DFT results

With optB88-vdW//r²SCAN+rVV10, we obtain for the reaction O-H* + MoF6 → O-MoF5* + HF at a full inhibitor layer of bis(dimethylamino)dimethylsilane (bound by SiMe2(NMe2)2 + H* → SiC4H12N* + C2H7N; 1.8 per nm²) on amorphous Al2O3 with 7.2 OH per nm² (1.11 nm² cell) (remark: not checked against measurements; one patch of a glass that a learned potential made; the slab has a lower form; the top may be a constrained point on the way into the layer) a TS energy on the inhibited surface relative to that on the uninhibited surface, each at its best site of 0.39 eV.
Calculations on the reaction O-H* + Ta(NtBu)(NMe2)3 → O-Ta(NtBu)(NMe2)2* + HNMe2 (Ta(NtBu)(NMe2)3 = (tert-butylimido)tris(dimethylamido)tantalum) at a full inhibitor layer of (dimethylamino)trimethylsilane (bound by SiMe3(NMe2) + H* → SiC3H9* + C2H7N; 2.8 per nm²), less one molecule per cell, on a-SiO2 with an OH site density of 4.1 sites/nm² (cell footprint 1.45 nm²) with r²SCAN+rVV10 (remark: not checked against measurements; includes a rearrangement of the surface; one patch of a glass that a learned potential made; the slab has a lower form) yield a TS energy on the inhibited surface relative to that on the uninhibited surface, each at its best site of 0.46 eV.
Calculations on the reaction Ru(tmm)(CO)3 → Ru(tmm)(CO)2* + CO* (Ru(tmm)(CO)3 = tricarbonyl(trimethylenemethane)ruthenium) at a full inhibitor layer of 2,2,6,6-tetramethyl-3,5-heptanedione (enol) (bound by Hthd → C11H19O2* + ½ H2; 1.3 per nm²), less one molecule per cell, on Cu(111) (clean surface) (cell footprint 1.48 nm²) with r²SCAN+rVV10 (remark: not checked against measurements; an unconfirmed saddle; the inhibitors move aside, over an unknown barrier) yield a TS energy on the inhibited surface relative to that on the uninhibited surface, each at its best site of -0.21 eV.
Calculations on the reaction Ru(tmm)(CO)3 → Ru(tmm)(CO)2* + CO (Ru(tmm)(CO)3 = tricarbonyl(trimethylenemethane)ruthenium) at a full inhibitor layer of 3-hexyne (bound by hexyne + H* → C6H11*; 2.7 per nm²) on native oxide of molybdenum, modeled as amorphous MoO3 with 4.1 OH per nm² (cell footprint 1.46 nm²) with HSE06-D3(BJ)//r²SCAN+rVV10 (remark: not checked against measurements; an unconfirmed saddle; one patch of a glass that a learned potential made) yield a TS energy on the inhibited surface relative to that on the uninhibited surface, each at its best site of 0.54 eV.
Calculations on the reaction Ru(EtCp)2 → C14H17Ru* + H* (by C-H scission; Ru(EtCp)2 = bis(ethylcyclopentadienyl)ruthenium) at a full inhibitor layer of (dimethylamino)trimethylsilane (bound by SiMe3(NMe2) + H* → SiC3H9* + C2H7N; 2.5 per nm²) on disordered RuO2 layer on Ru(0001), with 3.8 OH per nm² (a model of ruthenium's native oxide) (cell footprint 1.57 nm²) with r²SCAN+rVV10 (remark: not checked against measurements; from a constrained structure, not a true saddle; one patch of a glass that a learned potential made) yield a TS energy on the inhibited surface relative to that on the uninhibited surface, each at its best site of 2.20 eV.
Calculations on the reaction MoO2Cl2 → MoO2Cl* + Cl* at a full inhibitor layer of butanethiol (bound by BuSH + F* → C4H9S* + HF; 4.2 per nm²), less one molecule per cell, on amorphous HfO2 surface with 6.7 F atoms per nm² (cell footprint 1.19 nm²) with rev-vdW-DF2//r²SCAN+rVV10 (remark: not checked against measurements; an unconfirmed saddle; one patch of a glass that a learned potential made; the slab has a lower form) yield a TS energy on the inhibited surface relative to that on the uninhibited surface, each at its best site of 0.71 eV.